vdW-DF-C09 run on Au3Ag4Sn2 in C2/m, monoclinic, neutral Au vacancy (V_Au) (next to 6 Ag, 3 Au and 3 Sn), supercell size: 36 atoms, reference: pure elements (remark: doubtful: it includes the strain energy of another functional's geometry) finished: formation energy = 0.91 eV
LDA run on RbYIn2I6 in R3, rhombohedral, neutral Y interstitial (Y_i), supercell size: 30 atoms, reference: pure elements (remark: doubtful: it includes the strain energy of another functional's geometry) finished: formation energy = 0.10 eV
PBEsol run on Ga4Al3P3As4 in R3m, neutral As vacancy (site 3 of 4), 42-atom cell, from the pure elements (remark: doubtful: it relaxed to a cell whose proportions differ from the given one's by over 8%) finished: formation energy = 3.56 eV
SevenNet-0 (machine-learned potential) run on AuCoS2 in P2/c, monoclinic, neutral antisite S on the Au sublattice (S_Au), supercell size: 32 atoms, reference: pure elements finished: formation energy = 0.63 eV
r²SCAN run on ZrGe2Si3N8 in Imm2, orthorhombic, neutral N vacancy (V_N) (next to 1 Ge, 2 Si and 1 Zr), supercell size: 28 atoms, reference: pure elements finished: formation energy = 3.30 eV
r²SCAN run on BaOsCoO6 in P312, trigonal, neutral H interstitial (H_i), supercell size: 27 atoms, reference: pure elements finished: formation energy = -0.53 eV
PBEsol run on U3Si2C2 in I4/mmm, neutral B interstitial, 35-atom cell, from the pure elements finished: formation energy = 1.03 eV
HSE06 run on Ba2Pd4AuSb3 in P-4m2, tetragonal, neutral Pd vacancy (V_Pd) (site 1 of 3), supercell size: 30 atoms, reference: pure elements (remark: doubtful: it includes the strain energy of another functional's geometry) finished: formation energy = 1.45 eV
SevenNet-l3i5 (machine-learned potential) run on NaSeAsS in Cc, neutral O interstitial, 32-atom cell, from the pure elements finished: formation energy = -0.71 eV
MS-B86bl run on RuNi6Zn in P4/mmm, tetragonal, neutral Ru vacancy (V_Ru), supercell size: 32 atoms, reference: pure elements (remark: doubtful: it includes the strain energy of another functional's geometry) finished: formation energy = 0.48 eV
HSE06 run on PbCd2Hg2Se5 in P1, triclinic, neutral Cd vacancy (V_Cd) (site 1 of 2), supercell size: 30 atoms, reference: pure elements (remark: doubtful: it includes the strain energy of another functional's geometry) finished: formation energy = 2.75 eV
PBEsol run on K2BaCuN6O12 in Fmmm, orthorhombic, neutral O vacancy (V_O) (site 3 of 3), supercell size: 44 atoms, reference: pure elements finished: formation energy = 2.14 eV
HSE06 run on Sc3Cu2Al7 in C2/m, monoclinic, neutral Al vacancy (V_Al) (6-fold site), supercell size: 36 atoms, reference: pure elements (remark: doubtful: it includes the strain energy of another functional's geometry) finished: formation energy = 1.69 eV
r2SCAN+rVV10 run on ordered Ge0.75Si0.25C in P-6m2, hexagonal, neutral Ge interstitial (Ge_i), supercell size: 32 atoms, reference: pure elements finished: formation energy = 1.24 eV
PET-OMat-S (machine-learned potential) run on Ba2ThCu2Se5 in C2/m, monoclinic, neutral Cu vacancy (V_Cu), supercell size: 30 atoms, reference: pure elements finished: formation energy = 0.27 eV
BLYP run on RhAu2Bi4 in C2/m, monoclinic, neutral Rh vacancy (V_Rh), supercell size: 28 atoms, reference: pure elements (remark: doubtful: it includes the strain energy of another functional's geometry) finished: formation energy = 0.24 eV
BEEF-vdW run on La3YO6 in P-6m2, hexagonal, neutral antisite Y on the La sublattice (Y_La) (site 2 of 3), supercell size: 30 atoms, reference: pure elements (remark: doubtful: it includes the strain energy of another functional's geometry) finished: formation energy = -0.16 eV
BEEF-vdW run on HfTi2N3 in P-1, neutral Hf-on-Ti antisite (site 2 of 2), 24-atom cell, from the pure elements (remark: doubtful: it includes the strain energy of another functional's geometry) finished: formation energy = 0.18 eV
HSE06 run on Zr2MoSi2 in P4/mbm, tetragonal, neutral Si vacancy (V_Si), supercell size: 30 atoms, reference: pure elements (remark: doubtful: it includes the strain energy of another functional's geometry) finished: formation energy = 3.93 eV
PBEsol run on InSe2, neutral In vacancy (V_In) in a sheet, In-rich case, periodic cell with 24 atoms finished: formation energy = 3.20 eV
GAM run on Cu9ZnGa2 in P4/mmm, neutral Zn-on-Cu antisite (site 3 of 4), 48-atom cell, from the pure elements (remark: doubtful: it includes the strain energy of another functional's geometry) finished: formation energy = 0.24 eV
MACE-MPA-0 (machine-learned potential) run on Hf2GeSiO8 in C2, monoclinic, neutral Hf vacancy (V_Hf) (site 1 of 2), supercell size: 24 atoms, reference: pure elements finished: formation energy = 16.48 eV
MACE-MPA-0 (machine-learned potential) run on Ti3VGe4Si4 in C2, monoclinic, neutral H interstitial (H_i), supercell size: 36 atoms, reference: pure elements finished: formation energy = 0.44 eV
PET-MAD-S 1.6 (machine-learned potential) run on Ca2Pd4AgSb3 in P-4m2, tetragonal, neutral antisite Ag on the Pd sublattice (Ag_Pd) (site 3 of 3), supercell size: 30 atoms, reference: pure elements finished: formation energy = 0.94 eV